We ran DFT-r2SCAN on InPO4·H2O [P-1] and found that its electron DOS effective mass is 0.47 m₀, its N_c at room temperature is 8e+18 cm⁻³, its splitting between the lowest and second-lowest conduction bands is 1.63 eV, its hole effective mass is 5.9 m₀, its density of states effective mass of holes is 6.6 m₀ and its effective valence band density of states (300 K) is 4.2e+20 cm⁻³. We ran DFT-r2SCAN on W2Nb5Ta [I4/mmm, No. 139] and found that its bulk elastic modulus is 206 GPa. We ran DFT-r2SCAN on AlPd2Mg8 [C2/m, No. 12] and found that its ρλ product along the least favorable axis is 17.3 ×10⁻¹⁶ Ω m². We ran DFT-r2SCAN on Y6C2TeS3 [C2/m, No. 12] and found that its bulk elastic modulus is 89 GPa.